Calculated properties

We ran r²SCAN on TiAl3 (P63/mmc) and found that its distance between nearest aluminum atoms is 2.75 Å and its first-neighbor distance r(Ti–Al) is 2.77 Å.
When PuSb (P4/mmm, tetragonal) is calculated with r2SCAN+rVV10, the first-neighbor distance r(Pu–Sb) is 3.28 Å.
We ran r²SCAN on YbHgPb (P6_3/mmc, hexagonal) and found that its first-neighbor distance r(Hg–Pb) is 2.93 Å and its first-neighbor distance r(Yb–Pb) is 3.44 Å.
When Rb3PuF7 (Cm, monoclinic) is calculated with r²SCAN, the first-neighbor distance r(Pu–F) is 2.22 Å and the first-neighbor distance r(Rb–F) is 2.75 Å.
We ran r²SCAN on YBiMg2O6 (R3, rhombohedral) and found that its first-neighbor distance r(Mg–O) is 2.03 Å, its first-neighbor distance r(Bi–O) is 2.10 Å and its first-neighbor distance r(Y–O) is 2.20 Å.
When CeH2I3 (P-1, triclinic) is calculated with r2SCAN+rVV10, the distance between nearest hydrogen atoms is 0.75 Å and the first-neighbor distance r(Ce–I) is 3.14 Å.
We ran r²SCAN on CuAu3 (I4/mmm) and found that its distance between nearest gold atoms is 2.82 Å and its first-neighbor distance r(Cu–Au) is 2.82 Å.
We ran r2SCAN+rVV10 on Fr6ICl5 (C2/m) and found that its first-neighbor distance r(Fr–Cl) is 3.43 Å and its first-neighbor distance r(Fr–I) is 3.78 Å.
We ran r2SCAN+rVV10 on K3InBr4 (I4/mmm, tetragonal) and found that its first-neighbor distance r(K–Br) is 3.25 Å and its first-neighbor distance r(In–Br) is 3.27 Å.
When Ta2Nb (P-3m1, trigonal) is calculated with r²SCAN, the first-neighbor distance r(Ta–Nb) is 2.84 Å.
When FePtSnO6 (P4_2nm, tetragonal) is calculated with r2SCAN+U, the first-neighbor distance r(Pt–O) is 1.95 Å, the first-neighbor distance r(Fe–O) is 1.99 Å and the first-neighbor distance r(Sn–O) is 2.04 Å.
We ran r²SCAN on Y8Ge3SeS4 (R-3m, rhombohedral) and found that its first-neighbor distance r(Y–S) is 2.82 Å, its first-neighbor distance r(Y–Ge) is 2.83 Å and its first-neighbor distance r(Y–Se) is 2.90 Å.